{"compound": "Ga2AlBN4", "space_group": "P-42m", "system": "neutral N vacancy, 32-atom cell", "method": "vdW-DF-cx", "net spin moment of the cell [μB]": 0.999, "largest spin moment on one atom [μB]": 0.197}
{"compound": "In2Ga2PAs3", "space_group": "Amm2", "system": "substitutional Ti impurity at the In site (Ti_{In}), 1 out of 8", "method": "r2SCAN", "net spin moment of the cell [μB]": 1, "largest spin moment on one atom [μB]": 0.828}
{"compound": "Ga2AlAs2Sb", "space_group": "Pm", "system": "neutral As vacancy defect (Vac_{As}) (site 2 of 4), 24-atom supercell", "method": "HSE06", "remark": "doubtful", "net spin moment of the cell [μB]": 0.250, "largest spin moment on one atom [μB]": 0.021}
{"compound": "Na2SO3", "space_group": "P-3", "system": "neutral Na vacancy (site 3 of 3), 36-atom cell", "method": "PBEsol", "net spin moment of the cell [μB]": 1, "largest spin moment on one atom [μB]": 0.121}
{"compound": "Ta3Nb2V2N7", "space_group": "P3m1", "system": "substitutional Bi impurity at the Ta site (Bi_{Ta}) (site 3 of 3), 16.7% Bi-doped", "method": "HSE06", "remark": "doubtful", "net spin moment of the cell [μB]": 0.251, "largest spin moment on one atom [μB]": 0.169}
{"compound": "Fe2PtAl3", "space_group": "P4/mmm", "system": "neutral Al vacancy defect (Vac_{Al}) (14-fold site), 24-atom supercell", "method": "MN15-L", "remark": "doubtful", "net spin moment of the cell [μB]": 18.01}
{"compound": "MgCdTe2", "space_group": "R3m", "system": "Ga substituting for Mg (site 1 of 2), 1 in 8", "method": "PBEsol", "remark": "doubtful: the moment doesn't fit the electron count, so bands are partly filled on this k-mesh", "net spin moment of the cell [μB]": 0.622, "largest spin moment on one atom [μB]": 0.147}
{"compound": "LaTaO4", "space_group": "Cmc21", "system": "substitutional In impurity at the Ta site (In_{Ta}), 1 out of 4", "method": "r2SCAN+D3(BJ)", "net spin moment of the cell [μB]": 2, "largest spin moment on one atom [μB]": 0.769}